First-principles data

When the band of the symmetric Si-O stretch of O bonded to two Si (mixed with the motion of the slab's own bonds; one mode per cell) at the reacting site after the step O-H* + SiPh(OMe)3 → O-SiPh(OMe)2* + MeOH on α-cristobalite SiO2(101) with 4.9 single silanols per nm² (1.6 nm² cell) is calculated with PBEsol (remark: another conformer than in r2SCAN+rVV10; the product may have lower forms), the d_avg of the bonds involved in the stretching mode is 1.622 Å.